Calculated properties

Compound & Space group & System & Method & Electron band mass [m_e] \\
\hline
Ce$_{3}$TiO$_{8}$ & P4/mmm, tetragonal & - & GGA-PBE & 1.96 \\
Ag$_{3}$VO$_{4}$ & P$\bar{1}$, triclinic & - & r²SCAN & 1.40 \\
ZrSnGe$_{3}$SiN$_{8}$ & Pm, monoclinic & - & rSCAN & 0.30 \\
CaBeO$_{4}$ & P2$_{1}$/c, monoclinic & - & r²SCAN+D4 & 1.36 \\
ordered AlTe$_{0.25}$Se$_{0.5}$S$_{0.25}$ & - & two-dimensional (2D) nanosheet & r²SCAN & 0.44 \\
GeSi2O6 & C222 & +1% uniaxial strain along [001] & r²SCAN & 0.54 \\
YSc6InN8 & C2/m & +2.4% uniaxial strain along [001], other dimensions held & GGA-PBE & 0.30 \\
BiInO3 & C2/m & - & optB86b-vdW & 0.30 \\
Zr4S7Se & R3m & - & GGA-PBE & 0.29 \\
ordered PbHf$_{0.5}$Zr$_{0.5}$O$_{3}$ & R3m, rhombohedral & at 6 gigapascals & rev-vdW-DF2 & 0.32 \\
MgZn2O3 & P3m1 & - & GGA-PBEsol & 0.20 \\
CaZnO$_{2}$ & Cmmm, orthorhombic & - & GGA-PBEsol & 0.34 \\